## monoclinic RbPuVS4 in P21/m
r²SCAN+rVV10 results
electron DOS mass mde: 4.5 m_0
effective conduction band density of states (300 K): 2.4e+20 cm⁻³
E(next same-spin CB) − E(lowest CB): 0.00 eV
energy separation to the opposite-spin conduction band minimum: 0.75 eV
hole eff. mass: 10 m_0
hole DOS mass mdh: 7.9 m_0

## tetragonal spinel CuRh2O4
HSE06 hybrid DFT results
theoretical VBM–CBM gap: 1.18 eV